In the lab, FeTe2Tl (phase not stated) shows a band gap of 0.42 eV (electrical conductivity vs temperature). Within r²SCAN+rVV10, FeTe₂Tl (I4̄2d, tetragonal) is found to have a calculated bandgap of 0.34 eV. Within r²SCAN+U+rVV10, AsFeO₆Y (P4₂/mmc, tetragonal) is found to have a calculated bandgap of 0.00 eV. Sr4SnO5 (P21/c) was studied in r²SCAN, where its calculated bandgap equals 1.87 eV. Within HSE, Bi2InOsO7 (Amm2) is found to have a calculated bandgap of 1.39 eV. Within r²SCAN, Si₅Y₂ (R3̄m, rhombohedral) is found to have a calculated bandgap of 0.00 eV. Within r²SCAN, AgMg₂O₈P₂ (I4cm, tetragonal) is found to have a calculated bandgap of 0.81 eV. Mo₂N₄Zr (Pbcn, orthorhombic) was studied in r²SCAN, where its calculated bandgap equals 0.95 eV. BaP₂Pt₃Zn₂ (P3̄m1, trigonal) was studied in HSE, where its calculated bandgap equals 0.00 eV. Within HSE, AuBiCs₂ (P4₂/m, tetragonal) is found to have a calculated bandgap of 1.32 eV. ScTi2Mn (Immm) was studied in r²SCAN, where its calculated bandgap equals 0.00 eV. Ag3F8 (P21/c) was studied in r²SCAN+rVV10, where its calculated bandgap equals 0.70 eV. Within r²SCAN+rVV10, CuGe₂InP₄ (P4̄2c, tetragonal) is found to have a calculated bandgap of 0.00 eV.